Calculated properties

When an yttrium substitutional on hafnium (6-fold site) in Hf4Ca4O11 (space group Pm) (1 out of 8) is calculated with HSE06 (remark: doubtful: two programs disagree under PBEsol), the substitution energy E_sub is -0.19 eV.
When a (001)-oriented surface of plutonium monosilicide (PuSi) (space group Pnma) (11.2 Å thick film) is calculated with PBEsol (remark: doubtful: the result may have an error that comes from the set-up or the analysis), the largest single-site spin moment (m_max) is 5.131 μ_B.
When Ti6WCo5 (space group Immm) is calculated with mBEEF (remark: doubtful: it includes the strain energy of another functional's geometry), the E_f is -0.42 eV per atom.
When a (10-10)-oriented surface of GaSc3O (space group P63/mmc) (10.5 Å thick film) is calculated with r²SCAN, the nearest-neighbor distance averaged over all atoms is 2.354 angstrom, the film thickness t from the outermost nuclear positions is 8.920 angstrom and the min. internuclear distance is 2.195 angstrom.
We ran HSE03 on a (110)-oriented surface of Ni2PtCo2 (space group I4/mmm) (5.5 Å thick film) and found that its calculated E_g is 0.00 eV.
We ran LDA on Zn2Ir2YLaCa2 (space group C2) (remark: doubtful: it includes the strain energy of another functional's geometry) and found that its E_f is -0.47 eV per atom.
We ran HSE06 on neutral antisite iridium on the copper sublattice in CuIr7 (space group Fm-3m) (32-site supercell) and found that its N(E) within ~0.4 eV of E_F is 0.660 states/eV per atom.
When CrN (space group I4/m) is calculated with optB88-vdW, the N(E) within ~0.4 eV of E_F is 0.731 states/eV per atom.
When PtNiCo3Fe3 (space group C2/m) is calculated with N12, the magnetization M is 1.66 Bohr magnetons per atom.
When a (010)-oriented surface of Bi5InMg6 (space group P-1) (19.6 Å thick film) is calculated with vdW-DF-cx, the N(E) within ~0.2 eV of E_F is 0.300 states/eV per atom.
We ran r²SCAN on a (10-10)-oriented surface of Zn2Cu7 (space group P-62m) (18.0 Å thick film) and found that its surface energy γ is 1.46 J m⁻².
When a (100)-oriented surface of CuMgBaAs2 (space group I-4m2) (4.2 Å thick film) is calculated with WC, the workfunction is 3.79 eV.
We ran PET-OMat-S (machine-learned potential) on Si substituting for S (site 4 of 5) in ZnS (space group Cm) (1 in 20) and found that its substitution energy E_sub is 4.15 eV.
When a (101)-oriented surface of Al8Si (space group I4/mmm) (7.2 Å thick film) is calculated with HSE12, the workfunction is 4.25 eV.
We ran HSE06 on ZrTi2C3 (space group I4/mmm) and found that its calculated E_g is 0.00 eV.
We ran r²SCAN on a neutral vacant silicon site (next to 2 Ni and 1 Si) in NiSr2Si3 (space group Pmm2) (24-site supercell) and found that its N(E) within ~0.4 eV of E_F is 0.386 states/eV per atom.